Computed values

Calculations on AlZn2LaGe in Imm2 with PET-MAD-S 1.6 (machine-learned potential) yield a lowest optical phonon at the zone centre (negative if imaginary) of 60.50 cm⁻¹.